Computed values

HSE run on Co-Ni-Cu compound CoNi3Cu2 in P-3m1, #164 finished: magnetization M = 0.8 μ_B/atom